Q: What does harmonic transition-state theory on r2SCAN+rVV10//rev-vdW-DF2 give for the reaction Pt(CH3)2(cod)* + O* → Pt(cyclo[CH2CH2CHCHCH2CHCHCH])(CH3)2* + OH* on Pt(111) (cod: 1,5-cyclooctadiene) (remark: the same calculation in rev-vdW-DF2 missed its lab check on barriers; an adsorbate's ring lies on the surface, and has nearly left its metal)?
A: The log10 k$_b$ (s⁻¹ per site, unit coverages) at 300 °C is -0.2.

Task: estimate the DD-PBE0 on HSE06 geometries result for Sc on Al's site next to interstitial N in wurtzite AlN (P63mc) (charge +1, spin 1, about Cs symmetry, nucleus: Al with 4 N at 1.86 to 1.94 Å, 4.41 Å from the atom with the most spin) (remark: the isotropic part lacks core polarization).
Answer: isotropic ²⁷Al HFCC 2.96 MHz and ²⁷Al anisotropic hyperfine constant b (A∥ = a + 2b) 0.50 MHz